Simulation summary

Calculations on tetragonal Ni2NpSi2 (space group #139) with PBE yield a mean atomic volume of 15.0 Å³ per atom.
Calculations on cubic CuPt7 (space group #225) with PBE yield a net spin moment of 0.00 μB/atom.
With r2SCAN+U, we obtain for tetragonal CrO4PrSr (space group #107) (remark: 4f moments left out) a site magnetic moment (max.) of 2.32 μB, a saturation magnetisation μ_0M_s of 0.00 T and a ferromagnetic stabilization energy relative to the lowest competing magnetic order of -82 meV per magnetic atom.
With r2SCAN, we obtain for rhombohedral BiGaO3 (space group #161) a net spin moment of 0.00 μB/atom.